We ran HSE06-D3(BJ)//r²SCAN+rVV10 on the etch step (*O)2Si(OH)2 + HF(g) → (*O)2SiF(OH) + H2O(g) (HF replacing OH) on hydroxylated α-quartz SiO$_{2}$(0001) with 9.7 geminal silanols per nm² (simulation cell with a 1.44 nm² cross-section parallel to the surface) (remark: not checked against measurements) and found that its initial-state adsorption energy E$_{ads}$ (negative values indicate binding) is -0.55 eV, its reaction energy from the separated reactants to the separated products is 0.02 eV, its energy of the separated products relative to the separated reactants, at the most favourable site found is -0.07 eV, its reaction energy from the separated reactants to the adsorbed products, before desorption is -0.52 eV and its desorption energy of the gaseous reaction product is 0.54 eV.
We ran CCSD(T)//ωB97X-D3(BJ) on the dissociative attachment of a free electron to ZrCl(NH$_{2}$) (gas phase, products Zr(NH$_{2}$)⁻ and Cl) (remark: not checked against measurements; a ground state's spin is unsure) and found that its thermochemical reaction threshold ΔE(0 K) is 4.58 eV.